formula	system	functional	remark	log10(r_net / s⁻¹) per site at 150 °C, competing reactions neglected	log10(r_net / s⁻¹) per site at 250 °C, competing reactions neglected	log10(r_net / s⁻¹) per site at 350 °C, competing reactions neglected	log10(r_net / s⁻¹) per site at 450 °C, competing reactions neglected
methylated a-SiO2 (SiOCH model) with 2.8 Si-CH3 and 1.4 OH per nm²	reaction HCOOH → O2CH* + H* (by O-H scission, opening one of the surface's Si-O bonds), 1.45 nm² cell, gas at 10 Pa	transition-state theory on rev-vdW-DF2//r²SCAN+rVV10	this method missed its lab check on sticking probabilities; one patch of a glass that a learned potential made; the product can fall back, so it assumes a further step that takes 1 s; the slab may have a lower form; with estimated vibrations	-18.0	-17.3	-16.9	-16.5